First-principles data

At the PET-MAD (a learned potential) level, the S-segregated Σ3(112) Cu GB (3-fold cell, interstitial site 1) shows a segregation energy normalised per defect of 0.00773 eV, a γ$_{GB}$ of 0.655 J/m2 and an excess volume of 0.552 Å.